{"formula": "In₂AlBSb₄", "sg": "P-42m", "xc": "PET-MAD-S 1.6 (machine-learned potential)", "VRH shear modulus G [GPa]": 29.00, "Young's modulus (Voigt–Reuss–Hill average) [GPa]": 73.97, "C11 [GPa]": 82.08, "C12 [GPa]": 41.98, "C13 [GPa]": 40.33, "C33 [GPa]": 84.50}
{"formula": "MgScGa", "sg": "P6₃/mmc", "xc": "PET-OMat-S (machine-learned potential)", "VRH shear modulus G [GPa]": 39.79, "Young's modulus (Voigt–Reuss–Hill average) [GPa]": 99.38, "C11 [GPa]": 125.2, "C12 [GPa]": 52.32, "C13 [GPa]": 22.02, "C33 [GPa]": 150.1}
{"formula": "CsInRuH6", "sg": "P312", "xc": "r2SCAN", "VRH shear modulus G [GPa]": 9.03, "Young's modulus (Voigt–Reuss–Hill average) [GPa]": 25.18, "C11 [GPa]": 92.01, "C12 [GPa]": 46.99, "C13 [GPa]": 10.43}
{"formula": "RbLiTeI6", "sg": "P312", "xc": "PBEsol", "VRH shear modulus G [GPa]": 3.65, "Young's modulus (Voigt–Reuss–Hill average) [GPa]": 9.64, "C11 [GPa]": 18.37, "C12 [GPa]": 8.12, "C13 [GPa]": 7.22}
{"formula": "CGe7", "sg": "P3m1", "xc": "PET-MAD-S 1.6 (machine-learned potential)", "VRH shear modulus G [GPa]": 47.72, "Young's modulus (Voigt–Reuss–Hill average) [GPa]": 118.7, "C11 [GPa]": 140.0, "C12 [GPa]": 48.59, "C13 [GPa]": 34.85, "C33 [GPa]": 179.2}
{"formula": "In₂GeS", "sg": "I-42d", "xc": "LDA", "VRH shear modulus G [GPa]": 22.42, "Young's modulus (Voigt–Reuss–Hill average) [GPa]": 59.13, "C11 [GPa]": 70.42, "C12 [GPa]": 46.75, "C13 [GPa]": 44.39, "C33 [GPa]": 77.25}
{"formula": "BiSb₃SeTe₅", "sg": "Cm", "xc": "rVV10", "VRH shear modulus G [GPa]": 19.90, "Young's modulus (Voigt–Reuss–Hill average) [GPa]": 50.02, "maximum phonon frequency at Γ (simulation cell) [1/cm]": 156.7, "mixing enthalpy with respect to C2/m Sb₄SeTe₅ and C2/m Bi₄SeTe₅ [meV/atom]": 2.932, "Voigt-Reuss-Hill Poisson ratio ν_VRH": 0.257}
{"formula": "SnSi₃CGe₃", "sg": "Pm", "xc": "SevenNet-0 (machine-learned potential)", "VRH shear modulus G [GPa]": 23.84, "Young's modulus (Voigt–Reuss–Hill average) [GPa]": 63.28, "maximum phonon frequency at Γ (simulation cell) [1/cm]": 619.6, "Voigt-Reuss-Hill Poisson ratio ν_VRH": 0.327, "Vickers hardness HV from an empirical formula [GPa]": 3.600, "speed of sound (longitudinal, polycrystalline) [km s⁻¹]": 4.595}
{"formula": "MoNi5", "sg": "P-62m", "xc": "PET-OMat-S (machine-learned potential)", "VRH shear modulus G [GPa]": 80.65, "Young's modulus (Voigt–Reuss–Hill average) [GPa]": 215.1, "C11 [GPa]": 341.6, "C12 [GPa]": 178.3, "C13 [GPa]": 130.8, "C33 [GPa]": 377.6}
{"formula": "MnFeCo₂Ni₈", "sg": "Fmm2", "xc": "MEAM (force field)", "VRH shear modulus G [GPa]": 81.24, "Young's modulus (Voigt–Reuss–Hill average) [GPa]": 213.2, "maximum phonon frequency at Γ (simulation cell) [1/cm]": 310.8, "mixing enthalpy with respect to Pmm2 FeCoNi₄ and Pmm2 MnCoNi₄ [meV/atom]": 5.406, "Voigt-Reuss-Hill Poisson ratio ν_VRH": 0.312, "speed of sound (longitudinal, polycrystalline) [km s⁻¹]": 5.866}
{"formula": "Ba2SbBr", "sg": "R-3m", "xc": "PET-OMAD-S (machine-learned potential)", "VRH shear modulus G [GPa]": 13.61, "Young's modulus (Voigt–Reuss–Hill average) [GPa]": 33.92, "C11 [GPa]": 41.48, "C12 [GPa]": 14.62, "C13 [GPa]": 14.90, "C33 [GPa]": 30.31}
{"formula": "CsAg2ScP2O8", "sg": "P-3m1", "xc": "PBEsol", "VRH shear modulus G [GPa]": 37.63, "Young's modulus (Voigt–Reuss–Hill average) [GPa]": 98.13, "C11 [GPa]": 154.5, "C12 [GPa]": 76.68, "C13 [GPa]": 58.43}
{"formula": "BeAg₂SnS₄", "sg": "I-42m", "xc": "PET-OMat-S (machine-learned potential)", "VRH shear modulus G [GPa]": 23.66, "Young's modulus (Voigt–Reuss–Hill average) [GPa]": 62.65, "C11 [GPa]": 74.42, "C12 [GPa]": 50.70, "C13 [GPa]": 48.37, "C33 [GPa]": 92.01}
{"formula": "MgCd₂HgS₂Se₂", "sg": "Pm", "xc": "PBEsol", "VRH shear modulus G [GPa]": 15.82, "Young's modulus (Voigt–Reuss–Hill average) [GPa]": 43.28, "maximum phonon frequency at Γ (simulation cell) [1/cm]": 333.8, "mixing enthalpy with respect to Pmm2 Cd₃HgS₂Se₂ and Pmm2 Mg₃HgS₂Se₂ [meV/atom]": 0.759, "Voigt-Reuss-Hill Poisson ratio ν_VRH": 0.368, "speed of sound (longitudinal, polycrystalline) [km s⁻¹]": 3.758}
{"formula": "RbZnCdBO₃Cl₂", "sg": "R3", "xc": "MACE-MPA-0 (machine-learned potential)", "VRH shear modulus G [GPa]": 12.86, "Young's modulus (Voigt–Reuss–Hill average) [GPa]": 33.78, "maximum phonon frequency at Γ (simulation cell) [1/cm]": 1189, "mixing enthalpy with respect to R32 RbZn₂BO₃Cl₂ and R32 RbCd₂BO₃Cl₂ [meV/atom]": -5.186, "Voigt-Reuss-Hill Poisson ratio ν_VRH": 0.313, "speed of sound (longitudinal, polycrystalline) [km s⁻¹]": 3.962}
{"formula": "Pt4Pd3Au5", "sg": "Cm", "xc": "EAM (force field)", "VRH shear modulus G [GPa]": 39.46, "Young's modulus (Voigt–Reuss–Hill average) [GPa]": 110.9, "maximum phonon frequency at Γ (simulation cell) [1/cm]": 180.6, "mixing enthalpy with respect to P-3m1 PtPd₂ and P-3m1 PtAu₂ [meV/atom]": -10.19, "Voigt-Reuss-Hill Poisson ratio ν_VRH": 0.406, "speed of sound (longitudinal, polycrystalline) [km s⁻¹]": 3.676}
{"formula": "K₂CaHfS₄", "sg": "P2/m", "xc": "PET-OMat-S (machine-learned potential)", "VRH shear modulus G [GPa]": 27.86, "Young's modulus (Voigt–Reuss–Hill average) [GPa]": 68.78, "Voigt-Reuss-Hill Poisson ratio ν_VRH": 0.234, "speed of sound (longitudinal, polycrystalline) [km s⁻¹]": 4.766, "isotropic aggregate VS [km s⁻¹]": 2.808, "Debye temperature from elastic constants [K]": 317.0}
{"formula": "Ag3LuBr6", "sg": "R3", "xc": "PBEsol", "VRH shear modulus G [GPa]": 7.12, "Young's modulus (Voigt–Reuss–Hill average) [GPa]": 20.15, "C11 [GPa]": 50.06, "C12 [GPa]": 35.58, "C13 [GPa]": 34.51}
{"formula": "AgHg2InTe3Se", "sg": "Cm", "xc": "PBEsol", "VRH shear modulus G [GPa]": 14.16, "Young's modulus (Voigt–Reuss–Hill average) [GPa]": 38.45, "maximum phonon frequency at Γ (simulation cell) [1/cm]": 186.4, "mixing enthalpy with respect to I-42m AgHg₂InSe₄ and I-42m AgHg₂InTe₄ [meV/atom]": 5.263, "Voigt-Reuss-Hill Poisson ratio ν_VRH": 0.358, "speed of sound (longitudinal, polycrystalline) [km s⁻¹]": 3.025}
{"formula": "Ba₃La₄O₉", "sg": "R3", "xc": "PBEsol", "VRH shear modulus G [GPa]": 31.07, "Young's modulus (Voigt–Reuss–Hill average) [GPa]": 84.12, "C11 [GPa]": 148.0, "C12 [GPa]": 83.90, "C13 [GPa]": 61.31, "C33 [GPa]": 154.7}
{"formula": "Cd3Hg3S4Te2", "sg": "P3m1", "xc": "PBEsol", "VRH shear modulus G [GPa]": 14.53, "Young's modulus (Voigt–Reuss–Hill average) [GPa]": 39.86, "C11 [GPa]": 72.13, "C12 [GPa]": 44.61, "C13 [GPa]": 36.78, "C33 [GPa]": 84.46}
{"formula": "Ag₂HgSiS₂Se₂", "sg": "Fmm2", "xc": "PET-OMAD-S (machine-learned potential)", "VRH shear modulus G [GPa]": 16.03, "Young's modulus (Voigt–Reuss–Hill average) [GPa]": 44.06, "Voigt-Reuss-Hill Poisson ratio ν_VRH": 0.374, "speed of sound (longitudinal, polycrystalline) [km s⁻¹]": 3.672, "isotropic aggregate VS [km s⁻¹]": 1.645, "Debye temperature from elastic constants [K]": 193.3}
{"formula": "SrMg₂S₃", "sg": "P-3m1", "xc": "PET-MAD-S 1.6 (machine-learned potential)", "VRH shear modulus G [GPa]": 41.92, "Young's modulus (Voigt–Reuss–Hill average) [GPa]": 104.3, "C11 [GPa]": 117.1, "C12 [GPa]": 44.63, "C13 [GPa]": 39.40, "C33 [GPa]": 131.1}
{"formula": "CsRbPdCl4", "sg": "Pmmm", "xc": "PBEsol", "VRH shear modulus G [GPa]": 6.99, "Young's modulus (Voigt–Reuss–Hill average) [GPa]": 17.60, "Voigt-Reuss-Hill Poisson ratio ν_VRH": 0.258, "speed of sound (longitudinal, polycrystalline) [km s⁻¹]": 2.561, "isotropic aggregate VS [km s⁻¹]": 1.462}
{"formula": "Ba₃Hf₂PbO₉", "sg": "P-3m1", "xc": "SevenNet-l3i5 (machine-learned potential)", "VRH shear modulus G [GPa]": 81.32, "Young's modulus (Voigt–Reuss–Hill average) [GPa]": 204.7, "C11 [GPa]": 248.9, "C12 [GPa]": 85.99, "C13 [GPa]": 88.92, "C33 [GPa]": 247.8}
{"formula": "TaRhRu2", "sg": "I-4m2", "xc": "MACE-MPA-0 (machine-learned potential)", "VRH shear modulus G [GPa]": 127.6, "Young's modulus (Voigt–Reuss–Hill average) [GPa]": 332.4, "C11 [GPa]": 384.8, "C12 [GPa]": 222.9, "C13 [GPa]": 221.6, "C33 [GPa]": 425.3}
{"formula": "Zr2Co2Ni", "sg": "Immm", "xc": "EAM (force field)", "VRH shear modulus G [GPa]": 39.26, "Young's modulus (Voigt–Reuss–Hill average) [GPa]": 108.0, "Voigt-Reuss-Hill Poisson ratio ν_VRH": 0.376, "speed of sound (longitudinal, polycrystalline) [km s⁻¹]": 4.998, "isotropic aggregate VS [km s⁻¹]": 2.228, "Debye temperature from elastic constants [K]": 303.0}
{"formula": "Al₅PSb₄", "sg": "I-4", "xc": "PET-OMAD-S (machine-learned potential)", "VRH shear modulus G [GPa]": 29.91, "Young's modulus (Voigt–Reuss–Hill average) [GPa]": 76.25, "C11 [GPa]": 89.96, "C12 [GPa]": 36.01, "C13 [GPa]": 42.95, "C33 [GPa]": 83.91}
{"formula": "RbCdAsBr3Cl3", "sg": "P1", "xc": "r2SCAN", "VRH shear modulus G [GPa]": 5.68, "Young's modulus (Voigt–Reuss–Hill average) [GPa]": 15.13, "Voigt-Reuss-Hill Poisson ratio ν_VRH": 0.331, "speed of sound (longitudinal, polycrystalline) [km s⁻¹]": 2.572, "isotropic aggregate VS [km s⁻¹]": 1.293}
{"formula": "TlMgAlCl₆", "sg": "P312", "xc": "PET-OMat-S (machine-learned potential)", "VRH shear modulus G [GPa]": 8.79, "Young's modulus (Voigt–Reuss–Hill average) [GPa]": 23.00, "C11 [GPa]": 43.78, "C12 [GPa]": 18.30, "C13 [GPa]": 12.37, "C33 [GPa]": 21.22}
{"formula": "Bi₃Sb₃WO₁₂", "sg": "R3", "xc": "MACE-MPA-0 (machine-learned potential)", "VRH shear modulus G [GPa]": 17.82, "Young's modulus (Voigt–Reuss–Hill average) [GPa]": 44.89, "maximum phonon frequency at Γ (simulation cell) [1/cm]": 783.4, "mixing enthalpy with respect to R-3 Bi₆WO₁₂ and R-3 Sb₆WO₁₂ [meV/atom]": 12.86, "Voigt-Reuss-Hill Poisson ratio ν_VRH": 0.259, "speed of sound (longitudinal, polycrystalline) [km s⁻¹]": 2.741}
{"formula": "marcasite-type iron diselenide", "sg": "Pnnm", "case": "at 4 GPa", "xc": "r2SCAN", "VRH shear modulus G [GPa]": 109.4, "Young's modulus (Voigt–Reuss–Hill average) [GPa]": 262.1, "Voigt-Reuss-Hill Poisson ratio ν_VRH": 0.198, "speed of sound (longitudinal, polycrystalline) [km s⁻¹]": 6.260, "isotropic aggregate VS [km s⁻¹]": 3.841}